Calculated properties

Formula	Space group	Theory	Remark	Net magnetic moment [μB/atom]
RbPaO3	R-3m	r²SCAN	-	0.00
Al$_3$BO$_6$	P2$_1$, No. 4	r²SCAN	-	0.00
lead diiodide (PbI$_2$)	P6$_3$/mmc, No. 194	r2SCAN+rVV10	-	0.00
BaYPb	I4/mmm, No. 139	PBE	-	0.00
CaRh$_2$As$_2$	I4/mmm, No. 139	PBE	-	0.00
Mo2O4(P2O7)	P21/m	r2SCAN+rVV10	-	0.00
BaNd$_2$PdO$_5$	P4/mbm, No. 127	r²SCAN	4f moments left out	0.00
Hf$_2$N$_2$Po	P$\bar{3}$m1, No. 164	r2SCAN+rVV10	-	0.00
Ba3AuN	Pm-3m	r2SCAN+rVV10	-	0.00
AcPdGe$_2$	Immm, No. 71	r²SCAN	-	0.00
ZnMoO$_4$·H$_2$O	Fddd, No. 70	r²SCAN	-	0.00
Na$_2$PtC$_2$	P$\bar{3}$m1, No. 164	r2SCAN+rVV10	-	0.00
LiIrBi	P4/nmm, No. 129	r2SCAN+rVV10	-	0.00
LaRuPO	P4/nmm, No. 129	PBE	-	0.00
LiNiF4	C2/m	r²SCAN	-	0.00
water ice X	-	r²SCAN	-	0.00
CsPt2Sn2	P-3m1	r²SCAN	-	0.00
CsRbSc$_2$O$_4$	P2/m, No. 10	r2SCAN+rVV10	-	0.00
Cu$_2$CdO$_4$	I4$_1$/amd, No. 141	r²SCAN	-	0.00
OsPt$_2$B$_2$	P6$_3$/mmc, No. 194	PBE	-	0.00
tetragonal bismuthyl iodide	P4/nmm, No. 129	HSE06+D3	-	0.00
Nb$_5$Cu$_4$Si$_4$	I4/m, No. 87	r²SCAN	-	0.00
Hf	Im-3m	PBE	-	0.00
NbMoAs2S4	P2/m	r²SCAN	-	0.00